Compound; Space group; Functional; Remark; Enthalpy of formation [eV atom⁻¹]
Cd₇S₃Te₄; R3m, #160; BEEF-vdW; doubtful: it includes the strain energy of another functional's geometry; -0.50